Computed values

Cmcm ScSi(111) on R3m InGaZnO4(11-20) by r2SCAN+rVV10 with HSE06 band edges (remark: this method failed a lab check: a barrier's change between two metals on one substrate) → barrier height Φ_Bn -0.211 eV, barrier height Φ_Bp 3.20 eV
Fm-3m Al(111) on P-3c1 Mg4Nb2O9(0001) by r2SCAN+rVV10 (remark: this method failed a lab check: work of separation) → work of separation (WoS) 0.662 J/m2
1L-SnS2 supported on HfN(100) by r2SCAN+rVV10 (remark: the sheet didn't stay whole) → work of adhesion W_adh for rigid separation 3.19 J/m2, vertical distance between the monolayer and the surface 2.48 angstrom, WF of the contact 2.24 eV, ΔE_vac on adding the sheet 2.93 eV
P-6m2 NbN(10-10) on Fd-3m ZnCr2O4(110), fit 3 by r2SCAN+rVV10 with HSE06 band edges (remark: this method failed a lab check: a barrier's change between two metals on one substrate) → barrier height Φ_Bn 2.00 eV, barrier height Φ_Bp 2.25 eV